First-principles data

| Formula | System | Theory | Remark | ¹⁷O QCC (C_Q) [MHz] |
|---|---|---|---|---|
| amorphous phase of In-Ga-Zn-O with 5:1:3 cation stoichiometry | O atom (bonded to 2 In, 1 Ga and 1 Zn; 3.10 Å from the defect) at an O vacancy holding one H (charge -1; as H on metal; the missing O was bonded to 1 Ga and 2 Zn; nearest metals In at 1.6 Å, In at 1.8 Å, Zn at 1.9 Å, Zn at 3.5 Å and In at 3.6 Å) | HSE06 on r2SCAN geometries | such values missed their lab check; a learned potential made the glass; it may ionize in a larger cell; metals trap two of the electrons, and in HSE06 such forms are almost never as stable as charge +1 | 1.98 |